WC gives Gd3S2F4 (I4/mmm) (+3% uniaxial strain along [001]) a DOS spin polarization near EF of -97.97 % and a maximum local spin moment of 6.723 μ_B.
DFT (PBEsol) gives CoAg2Cu3 (P3m1) (remark: doubtful) a DOS spin polarization near EF of -44.55 %.
r2SCAN meta-GGA predicts that Zn2V3MnO8 (R-3m) (+1.5% biaxial strain in the (0001) plane, other dimensions held) has a DOS spin polarization near EF of 99.85 % and a maximum local spin moment of 3.950 μ_B.
LAK gives AcMnTeO6 (P-31c) a DOS spin polarization near EF of 100 % and a maximum local spin moment of 3.789 μ_B.
DFT (PBEsol) gives Pr2Fe2O3Se2 (I4/mmm) (-1.5% biaxial strain in the (001) plane) a DOS spin polarization near EF of 69.26 %, a maximum local spin moment of 2.592 μ_B, a strain energy of 3.018 meV atom⁻¹ and a mean in-plane normal stress in the tension-positive convention of -2.401 GPa.
TM predicts that Mo4GaTe4Se4 (F-43m) (-1.5% biaxial strain in the (001) plane) (remark: doubtful: the smearing may have much effect on the result) has a DOS spin polarization near EF of -11.87 % and a maximum local spin moment of 0.188 μ_B.
DFT (PBEsol) gives Fe2S3 (R-3) a DOS spin polarization near EF of -46.12 %, a maximum local spin moment of 0.862 μ_B, a magnetocrystalline anisotropy energy (positive for an easy axis) of 0.109 meV atom⁻¹, a uniaxial magnetocrystalline anisotropy constant Ku (positive for easy axis) of 1.275 MJ/m³ and an atomic orbital magnetic moment (most magnetic element) of 0.049 μ_B.
DFT (PBEsol) gives cerium fluorosulfide (P4/nmm) (+0.75% biaxial strain in the (001) plane) a DOS spin polarization near EF of 95.86 %, a maximum local spin moment of 0.873 μ_B, a strain energy of 0.982 meV atom⁻¹ and a mean in-plane normal stress in the tension-positive convention of 1.186 GPa.
r2SCAN meta-GGA gives HFeOSe (Pm) (-1% biaxial strain in the (010) plane) (remark: doubtful) a DOS spin polarization near EF of 12.22 %.
DFT (PBEsol) gives Fe6PtPdAg2 (P4mm) (on the lattice of Fe6PtPdNi2) (remark: doubtful) a DOS spin polarization near EF of -29.63 %.
DFT (PBEsol) gives TiFe2B4 (Immm) (on the lattice of TiIr2B4) a DOS spin polarization near EF of -56.95 % and a maximum local spin moment of 1.577 μ_B.
r2SCAN meta-GGA gives Ca3RuO6 (C2/m) (on the lattice of Ba3RuO6) a DOS spin polarization near EF of 99.96 % and a maximum local spin moment of 1.446 μ_B.
DFT (PBEsol) predicts that NbCo6Ti5 (Cmmm) (at 2 GPa) has a DOS spin polarization near EF of 7.76 % and a maximum local spin moment of 0.763 μ_B.
r2SCAN meta-GGA gives Mn6NiBi2 (P-62m) (-2% biaxial strain in the (10-10) plane) (remark: doubtful) a DOS spin polarization near EF of 18.93 %.
optPBE-vdW gives Na2ScTiSe4 (P2/m) a DOS spin polarization near EF of 96.29 % and a maximum local spin moment of 0.801 μ_B.
DFT (PBEsol) predicts that HfCoPdIn (P-43m) has a DOS spin polarization near EF of -11.03 %, a magnetocrystalline anisotropy energy (positive for an easy axis) of 0.000 meV atom⁻¹, a uniaxial magnetocrystalline anisotropy constant Ku (positive for easy axis) of 0.000 MJ/m³, an atomic orbital magnetic moment (most magnetic element) of 0.057 μ_B and an E − E(F-43m ordering) of -37.92 meV atom⁻¹.
DFT (PBEsol) predicts that EuCa6 (R-3) (-1.2% biaxial strain in the (0001) plane) has a DOS spin polarization near EF of 8.39 %, a maximum local spin moment of 7.104 μ_B, a strain energy of 1.455 meV atom⁻¹ and a mean in-plane normal stress in the tension-positive convention of -0.558 GPa.
r2SCAN meta-GGA predicts that Ce2Ir3PdSi4 (P-4m2) has a DOS spin polarization near EF of 28.27 % and a maximum local spin moment of 0.697 μ_B.
DFT (PBEsol) gives MnPt2Ni3 (Pmmm) (at 8 GPa) a DOS spin polarization near EF of 12.98 % and a maximum local spin moment of 2.858 μ_B.
DFT-LDA gives FeNb2TeS5 (Cm) (remark: doubtful) a DOS spin polarization near EF of -66.45 %.
SOGGA gives Hf2TiVO8 (Imm2) a DOS spin polarization near EF of 96.84 % and a maximum local spin moment of 0.939 μ_B.
DFT-LDA gives NpMn2 (Fd-3m) a DOS spin polarization near EF of 10.52 %.
MS0 predicts that Y2Co3RuGe4 (P-4m2) has a DOS spin polarization near EF of 11.12 % and a maximum local spin moment of 0.746 μ_B.
r2SCAN-L gives CaNiO2 (P4/mmm) a DOS spin polarization near EF of -56.10 %.